Computed values

KPt3Al2 (P6/mmm) / r²SCAN / density 10.29 g/cm³ / energy above competing phases 47 meV/atom / cohesive energy 4.96 eV/atom / states at Fermi level 0.32 per eV per atom
Ir2H (P-31m) / r²SCAN / density 20.52 g/cm³ / energy above competing phases 410 meV/atom / cohesive energy 5.12 eV/atom / states at Fermi level 1.08 per eV per atom
Na4H(OH)3 (P1, triclinic) / r2SCAN+rVV10 / density 2.10 g/cm³ / energy above competing phases 9 meV/atom / cohesive energy 3.29 eV/atom
Ba3BeO3Te (P63/mmc, hexagonal) / r²SCAN / density 4.83 g/cm³ / energy above competing phases 18 meV/atom / cohesive energy 5.26 eV/atom
Sb2SeI (R-3m, rhombohedral) / rev-vdW-DF2 / density 5.74 g/cm³ / energy above competing phases 27 meV/atom / states at Fermi level 0.01 per eV per atom
Cs2Hg3Sn2S8 (P-1, triclinic) / r2SCAN+rVV10 / density 5.19 g/cm³ / energy above competing phases -1 meV/atom / cohesive energy 3.02 eV/atom; vs experimental value: density 5.207 g/cm³ (triclinic, X-ray)
Ba2PbO3 (P2, monoclinic) / r2SCAN+rVV10 / density 7.29 g/cm³ / energy above competing phases 22 meV/atom / cohesive energy 5.03 eV/atom
Na2AuTl (Fm-3m) / r²SCAN / density 7.95 g/cm³ / energy above competing phases 92 meV/atom / states at Fermi level 0.40 per eV per atom
Ni2TaAl (Fm-3m, cubic) / r²SCAN / density 10.34 g/cm³ / energy above competing phases 13 meV/atom / cohesive energy 5.69 eV/atom / states at Fermi level 0.51 per eV per atom
Pb3AsSe2 (P-3m1, trigonal) / r²SCAN / density 8.35 g/cm³ / energy above competing phases 86 meV/atom / cohesive energy 3.13 eV/atom / states at Fermi level 0.56 per eV per atom
RbSmTe2 (R-3m, rhombohedral) / r2SCAN+rVV10 / density 5.34 g/cm³ / energy above competing phases -149 meV/atom
CaNiBeN (P4/nmm, tetragonal) / GGA-PBE / density 3.87 g/cm³ / energy above competing phases 216 meV/atom / cohesive energy 4.45 eV/atom / states at Fermi level 0.59 per eV per atom